First-principles data

## Bi2SnTe2 (R-3m)
DFT-r2SCAN results
hyperbolic bandwidth: 0.00 eV
metric chroma (C*): 14
perceptual lightness L*: 73
CIE a*: -4
b*: -13
minimum ħω_p over polarizations: 3.94 eV

## orthorhombic PdAsS (Pmn2_1)
DFT-r2SCAN results
hyperbolic bandwidth: 0.00 eV
metric chroma (C*): 5
perceptual lightness L*: 72
CIE a*: -3
b*: -4
minimum ħω_p over polarizations: 3.67 eV

## orthorhombic ScPtSn intermetallic (Pnma)
DFT-r2SCAN results
hyperbolic bandwidth: 0.00 eV
metric chroma (C*): 2
perceptual lightness L*: 72
CIE a*: -1
b*: -2
minimum ħω_p over polarizations: 3.20 eV

## monoclinic ScRh4Ir intermetallic (C2/m)
DFT-r2SCAN results
hyperbolic bandwidth: 0.00 eV
metric chroma (C*): 3
perceptual lightness L*: 87
CIE a*: 0.00
b*: 3
minimum ħω_p over polarizations: 3.81 eV

## trigonal Sc3Hg3CN (P3m1)
r2SCAN+rVV10 results
hyperbolic bandwidth: 0.28 eV
metric chroma (C*): 3
perceptual lightness L*: 80
CIE a*: -2
b*: -2
minimum ħω_p over polarizations: 1.10 eV

## AlB2-type ZrB2
DFT-r2SCAN results
hyperbolic bandwidth: 0.00 eV
metric chroma (C*): 3
perceptual lightness L*: 78
CIE a*: -1
b*: 3
minimum ħω_p over polarizations: 4.39 eV

## hexagonal Ba5Ga5Sn intermetallic (P-6m2)
DFT-r2SCAN results
hyperbolic bandwidth: 0.00 eV
metric chroma (C*): 3
perceptual lightness L*: 76
CIE a*: 1
b*: 2
minimum ħω_p over polarizations: 2.17 eV

## cubic Ca3MgPd intermetallic (Pm-3m)
DFT-r2SCAN results
hyperbolic bandwidth: 0.00 eV
metric chroma (C*): 4
perceptual lightness L*: 89
CIE a*: 2
b*: 4
minimum ħω_p over polarizations: 4.15 eV

## WCoP2 (P63/mmc)
DFT-r2SCAN results
hyperbolic bandwidth: 0.00 eV
metric chroma (C*): 6
perceptual lightness L*: 73
CIE a*: 6
b*: -2
minimum ħω_p over polarizations: 4.03 eV

## orthorhombic SrCa2Rh intermetallic (Cmcm)
DFT-r2SCAN results
hyperbolic bandwidth: 0.00 eV
metric chroma (C*): 4
perceptual lightness L*: 78
CIE a*: 2
b*: 3
minimum ħω_p over polarizations: 2.82 eV

## rhombohedral Hf2CN (R-3m)
DFT-r2SCAN results
hyperbolic bandwidth: 0.00 eV
metric chroma (C*): 33
perceptual lightness L*: 64
CIE a*: 20
b*: 26
minimum ħω_p over polarizations: 6.65 eV

## rutile-type RhO2
DFT-r2SCAN results
hyperbolic bandwidth: 0.00 eV
metric chroma (C*): 14
perceptual lightness L*: 58
CIE a*: 0.00
b*: -14
minimum ħω_p over polarizations: 2.94 eV